Calculated properties

According to ωB97X-D3(BJ), the reactant complex of the gas-phase reaction Hf(CH3)2Cp2 + Si(OH)2(OSiH3)2 → Hf(OSi(OH)(OSiH3)2)(CH3)Cp2 + CH4 (singlet; second reactant: a molecular model of a geminal silanol; surface modeled: silica) has a H-C bond distance (bond that forms during the reaction) of 2.15 Å and a Mayer bond order of the H–C bond formed in the reaction of 0.09.

According to HSE06, monoclinic Hf0.5Zr0.5O2 (P21/c) (stress-free, one quasi-random Hf16Zr16O64 cell) (remark: not checked against measurements) has an average ion-clamped dielectric constant ε∞ of 4.39.

According to harmonic transition-state theory on rev-vdW-DF2, the reaction CHCHCHC* + O* → CCHCHC* + OH* on the Ru(10-11) surface (remark: this method missed its lab check on barriers) has a log10 of the site-normalized forward rate constant in s⁻¹ at unit coverages, 200 °C of -0.7, a log10 of the site-normalized forward rate constant in s⁻¹ at unit coverages, 300 °C of 1.8, a log10 of the site-normalized forward rate constant in s⁻¹ at unit coverages, 400 °C of 3.5 and a log10 of the reverse rate constant in s⁻¹ at 300 °C, per site at unit coverages of 2.9.

According to r²SCAN+rVV10, the reaction [C2H3O2]* + Ru(dmbd)(CO)3 → [C2H3O2]Ru(dmbd)(CO)2* + CO (Ru(dmbd)(CO)3 = tricarbonyl(2,3-dimethylbutadiene)ruthenium) at a full inhibitor layer of acetic acid (bound by AcOH + OH* → C2H3O2* + H2O; 3.4 per nm²) on amorphous SiO2 surface with an OH density of 4.1 nm⁻² (1.45 nm² cell) (remark: an unconfirmed saddle; one patch of a glass that a learned potential made; the slab has a lower form) has a Bader charge of the reacting O atom at the transition state of -1.23 e, a Bader charge of the reacting Ru atom at the transition state of 0.86 e and a Bader charge of the reacting C atom at the transition state of 1.13 e.

According to r²SCAN, an O atom (bonded to 3 Ga; 2.22 Å from the defect) at an O vacancy holding one H (charge -1; as H on metal; the missing O was bonded to 3 Ga; nearest metals Ga at 1.4 Å, Ga at 1.6 Å, Ga at 2.2 Å, Ga at 3.4 Å and Zn at 3.4 Å) in amorphous ternary oxide containing gallium and zinc in a mole ratio of 2 to 1 (remark: such values missed their lab check; a learned potential made the glass; metals trap two of the electrons, and in HSE06 such forms are almost never as stable as charge +1) has an oxygen-17 quadrupolar coupling C_Q of 6.18 MHz and an electric-field-gradient (EFG) asymmetry η of 0.49.

According to r²SCAN-D4/SMD//B3LYP-D4 with 12 explicit outer waters, the acid dissociation N2H5⁺ ⇌ N2H4 + H⁺ in water (ligand, in any protonation state: hydrazine) (remark: the method's mean absolute error on like measurements is 2.0 log units) has an acid dissociation exponent at 25 °C of 5.0.

According to PBEsol, randomly placed Si atoms on Ta sites in TaN (Fm-3m) (2.9 per 100 lattice sites, or 6% of the Ta sites) (remark: the perfect host distorts too; part may come from the host's own distortion) has a r.m.s. atomic displacement √⟨u²⟩ relative to the lattice sites of 0.18 Å and a largest principal strain against the perfect crystal at equal volume (in any cell, uncertain by up to 2 points) of 2.0 %.

At the CCSD(T)//ωB97X-D3(BJ) level, the gas-phase dissociative electron attachment e⁻ + AsH2(vinyl) → AsH(vinyl) + H⁻ (remark: not checked against measurements) shows a reaction threshold energy from thermochemistry at 0 K of 2.24 eV.

At the HSE06 on r²SCAN geometries level, a Zn atom (neighbours O at 2.05, 2.11, 2.18, 2.23 and 2.26 Å; H at 1.80 Å; nearest metal Zn at 2.86 Å; 1.77 Å from the defect) at an O vacancy holding one H (charge +1; as H on metal; the missing O was bonded to 2 In and 2 Zn; nearest metals Zn at 1.8 Å, In at 2.1 Å, In at 2.5 Å, Zn at 2.6 Å and In at 3.1 Å) in amorphous oxide with a metal composition of In:Ga:Zn = 3:1:2 (remark: such values missed their lab check; a learned potential made the glass; the sign means little, as η is near 1) shows a ⁶⁷Zn quadrupolar coupling constant C_Q of 10.2 MHz and an electric-field-gradient (EFG) asymmetry η of 0.98.

According to RPBE//r²SCAN+rVV10, the reaction Ge (adatom) + Si (top layer) → Ge (top layer) + Si (adatom) (incorporation of an adatom) on clean Si(001)-(2×1) under +1.5% biaxial strain (2.44 nm² cell) (remark: not checked against measurements) has a reaction energy for incorporation (negative = exothermic) of 0.06 eV.

At the ωB97M-V//ωB97X-D3(BJ) level, gaseous GaMe2(OH) (name: hydroxodimethylgallium) (remark: the ion is at best metastable) shows a Ga 4p component of the MO hosting the attached electron after geometry relaxation of the anion of 42 %, a Ga 4s component of the MO hosting the attached electron after geometry relaxation of the anion of 18 %, a C 2p component of the MO hosting the attached electron after geometry relaxation of the anion of 7 %, a H 1s component of the MO hosting the attached electron after geometry relaxation of the anion of 7 %, an O 2p component of the MO hosting the attached electron after geometry relaxation of the anion of 6 % and a C 2s component of the MO hosting the attached electron after geometry relaxation of the anion of 4 %.

At the RPBE on rescaled PBEsol geometries level, the Cd impurity on the (111) surface of nickel (Ni) (Fm-3m, no. 225) (unreconstructed, with the B step (close-packed, with a triangular microfacet), on the vicinal (332) surface with terraces 11.3 Å wide, one Cd per 7.3 Å of step, with Cd in place of a top-layer Ni atom at the step's foot) shows a Cd site moment, m(Cd) of 0.0 μ_B.

At the r²SCAN level, H_i in ferroelectric orthorhombic hafnium oxide (charge +1, C1 symmetry, atom: the defect's H, with 1 O and 2 Hf as neighbours) shows a d(H···O) to the closest acceptor that O–H points towards of 1.97 Å, a R(O···O) to the nearest acceptor faced by the O–H group of 2.69 Å and an angle at H between the donor O and the nearest acceptor (O) that the O-H group faces of 129 degrees.

According to r²SCAN+rVV10, rutile TiO2 with 6 Ti replaced by Ge in a supercell of 8 formula units (one quasi-random cell, stress-free, space group Imm2, the ideal rutile cell's axes a ≤ b) (remark: not checked against measurements) has a lattice constant a of 4.448 Å, a cell parameter along the b axis of 4.448 Å, a unit-cell edge length c of 2.903 Å and a formula unit volume Vfu of 28.71 Å³.

According to r²SCAN-D4/SMD//B3LYP-D4 with no outer waters, the aqueous equilibrium [In(H2O)6]³⁺ + C10H12N2O8⁴⁻ ⇌ [In(C10H12N2O8)(H2O)2]⁻ + 4 H2O (ligand, in any protonation state: ethylenediaminetetraacetate) (remark: the same calculation in ωB97M-V/SMD missed its lab check; the method's mean absolute error on like measurements is 8.8 log units) has a log10 K_assoc at T = 25 °C of 60.8.

According to r²SCAN+rVV10 with PBEsol's Born charges and ε∞, perovskite-type SrTiO3 in which hafnium replaces 1 of the titanium atoms in 4 formula units ((111) film at 0% biaxial strain, space group P1, pseudocubic axes a ≤ b ≤ c, single domain at 0 K and fixed strain) (remark: this method missed its lab check; for one orientation of the dopants; seems to include a switch that may be irreversible; the cell is polar, so this may be a frozen ferroelectric's response; omits the quantum motion that keeps real SrTiO3 non-polar) has an effective dielectric constant perpendicular to the film plane over a ±1 MV/cm field range of 154, an out-of-plane induced polarization at 1 MV/cm (stiffer sense) of 6.85 μC/cm² and an ESD (1 MV/cm, field normal to film, stiffer sense) of 3.20 J/cm³.

At the r²SCAN-D4/SMD//B3LYP-D4 level, acidic B–O hydrolysis by H3O⁺(aq) in borosilicate glass modeled as the B(OH)F–OSi(OH)3 cluster (3 further explicit waters, etchant at 1 mol/L, an alternative to the lowest path found, associative path) (remark: this method missed its lab check; probably too high, as the hydronium must stay beside the bond) shows an effective activation Gibbs energy at 25 °C (maximum rise above the lowest preceding minimum, reactants included) of 56.7 kJ/mol.

At the LAK on r²SCAN geometries level, an O atom (bonded to 3 In and 1 Zn; 2.82 Å from the defect) at an O vacancy holding two H (charge +2; as one H on metal and a hydroxyl; the missing O was bonded to 2 In and 2 Zn; nearest metals In at 2.0 Å, Zn at 2.2 Å, In at 2.4 Å, Zn at 2.7 Å and Zn at 3.1 Å) in amorphous oxide with a metal composition of In:Ga:Zn = 3:1:1 (remark: such values missed their lab check; a learned potential made the glass) shows an oxygen-17 quadrupolar coupling C_Q of 2.33 MHz.

According to harmonic transition-state theory on r²SCAN+rVV10//rev-vdW-DF2, the elementary step Ti(CH3C(CH3)O)_ad → Ti_ad + CH3C(CH3)O_ad on aluminum-terminated Al3Ti(110) (remark: the same calculation in rev-vdW-DF2 missed its lab check on barriers; may include the slab's own magnetism) has a log10(kf/s⁻¹) at 200 °C of -3.6, a log10(kf/s⁻¹) at 300 °C of -0.8 and a log10(kf/s⁻¹) at 400 °C of 1.2.

According to r²SCAN+rVV10 on rescaled rev-vdW-DF2 geometries, substitutional As at the Mo site 5.0 Å below the Si-terminated (112) surface of tetragonal MoSi2 (remark: the same calculation in rev-vdW-DF2 missed its lab check on pure metals) has an As-on-Mo defect formation energy E_f (chemical potentials: gas-phase AsH3 − 3/2 H2 for As, elemental solid for Mo) of 4.89 eV.

According to transition-state theory on HSE06-D3(BJ)//r²SCAN+rVV10, the reaction [C4H4N]* + MoCl5 → Cl* + [C4H4N]MoCl4 at a full inhibitor layer of pyrrole (bound by pyrrole + OH* → C4H4N* + H2O; 2.7 per nm²) on amorphous Al2O3 surface with an OH density of 7.2 nm⁻² (1.11 nm² cell, gas at 10 Pa) (remark: not checked against measurements; from a constrained structure, not a true saddle; its electronic state is in doubt; one patch of a glass that a learned potential made; the slab has a lower form; with estimated vibrations) has a log10(k/s⁻¹) from the adsorbed state at 400 °C of -3.3.

At the ωB97X-D3(BJ) level, gaseous MgEt2⁺ (doublet, cation of: diethylmagnesium) shows an energy of zero-point vibrations of 3.419 eV.

At the PBEsol ΔSCF on r²SCAN geometries level, a Zr atom (bonded to 5 O at 2.05 to 2.14 Å and 1 N at 2.13 Å; 2.1 Å into the amorphous ZrO2 from the electrode's outer plane) in a stack of amorphous ZrO2 between TiN(001) electrodes (remark: atoms' shifts narrowly missed their lab check; one small model of the interface; the stack has a lower, rebuilt form; a final state screened by an electron from the metal, up to 1 eV under the poorly screened one; the oxide's binding energies are probably too high) shows a Zr 3d binding energy relative to gas-phase ZrF4 (solid referenced to the Fermi level, gas to the vacuum level) of -9.89 eV.

According to r²SCAN, a Ga atom (with a share of the trapped electrons; neighbours O at 1.86, 1.90 and 1.97 Å; nearest metal Zn at 2.46 Å; 3.35 Å from the defect) at interstitial H (charge -1; as a hydroxyl; nearest metals Ga at 2.3 Å, Zn at 2.8 Å, Ga at 3.0 Å, Ga at 3.1 Å and Ga at 3.1 Å) in amorphous ternary oxide containing gallium and zinc in a mole ratio of 5 to 1 (remark: not checked against measurements; a learned potential made the glass; metals trap two of the electrons, and in HSE06 such forms are almost never as stable as charge +1; without the cell's charged background, about 0.2 eV higher per unit of positive charge; with the core hole its sign may differ) has an initial-state contribution to the Ga 1s binding energy shift from the average over Ga atoms in the defect-free film of -0.37 eV and an initial-state contribution to the Ga 1s binding energy shift, referenced to the same atom with no defect present of -0.68 eV.

According to r²SCAN+rVV10, a shorted capacitor of polar (Pca21) Hf0.5Zr0.5O2 (001) between Ti-ended TiN(111) electrodes (8 cation planes thick, ordered alloy, rock-salt TiN strained to fit the film, abrupt single-domain model, polarization counted from cubic fluorite, with 1/6 O added for each outermost cation at its top interface, polarized toward the top interface, planes counted from the interface that the polarization points away from) (remark: not checked against measurements) has a DOS at the Fermi level in cation layer 7 of 0.031 per eV per cation and a DOS at the Fermi level in cation layer 8 of 0.16 per eV per cation.

According to optB88-vdW//r²SCAN+rVV10, the reaction WCl5 → WCl5* (between the inhibitors) at a full inhibitor layer of butanethiol (bound by BuSH → C4H9* + S* + ½ H2; 2.7 per nm²) on clean W(110) (1.48 nm² cell) (remark: not checked against measurements; the inhibitors move aside, over an unknown barrier) has a ΔE, separated reactants → adsorbed products of -2.24 eV.

At the r²SCAN level, a Ga atom (bonded to 4 O; 3.94 Å from the defect) at an O vacancy holding one H (charge +1; as H on metal; the missing O was bonded to 3 In and 1 Ga; nearest metals In at 2.0 Å, Ga at 2.0 Å, In at 2.7 Å, In at 3.3 Å and Ga at 3.6 Å) in amorphous oxide with a metal composition of In:Ga:Zn = 2:1:1 (remark: such values missed their lab check; a learned potential made the glass) shows a ⁷¹Ga quadrupole coupling C_Q (eQV_zz/h) of 12.7 MHz and an electric-field-gradient (EFG) asymmetry η of 0.56.

At the ωB97M(2)//PBE0-D3(BJ) level, the gas-phase reaction [ZnMe(OAc)]2 → 2 ZnMe(OAc) (remark: not checked against measurements) shows a 298 K dissociation enthalpy of 85.7 kJ/mol.

According to r²SCAN + Boltzmann transport with a constant mean free path, Bi2Pd2Sr (P21/m, no. 11) (r2SCAN structure, axes b < a < c) (remark: this method missed its lab check; without dispersion, so weakly bound layers or chains may lie too far apart; so anisotropic that a polycrystal's value can lie far from the mean) has a single-band carrier concentration at 295 K from the absolute value of the mean RH of 2.92 ×10²² cm⁻³ and a Hall-effect mobility at 295 K per nm of carrier mean free path of 1.10 cm² V⁻¹ s⁻¹.

According to LDA + Landauer transport, the hcp Ti twin boundary with twin plane (21-34) (remark: the same calculation in r2SCAN missed its lab check; its magnetic state is unsure) has a resistance–area product (RA) of 1.97 fΩ m², a mean electron reflectivity of 56.7 % and a ballistic Landauer conductance per unit area of 0.2872 ×10¹⁵ S/m².

At the r²SCAN+rVV10 level, the reaction Si-O + HF → Si-F + H-O of one molecule with one Si-O bond in amorphous-phase MgSiO3 (at one 1.59 Å bond picked for a low transition state, with the attacked Si bonded to 4 O, and the leaving O to 1 Si and 2 Mg at angles of 90° and 135° to the bond, in the product) (remark: a learned potential made the glass; other bonds change too; the attacked bond doesn't fully break) shows a Si···O separation of the attacked centre and the leaving atom of 1.74 Å, a distance from the molecule-derived F to the attacked Si site of 1.80 Å, a d(F_molecule–H_transferred) of 1.93 Å and an internuclear distance r from the migrating H to the leaving-group O of 0.97 Å.

At the r²SCAN+rVV10 level, H2 adsorbed on a full inhibitor layer of aniline (bound by aniline + OH* → C6H6N* + H2O; 2.7 per nm²) on amorphous TiO2 with 4.1 OH per nm² (1.46 nm² cell) (remark: one patch of a glass that a learned potential made) shows a shortest hydrogen–titanium distance, from the molecule to the surface of 3.31 Å and a net Bader charge of the adsorbed molecule of 0.00 e.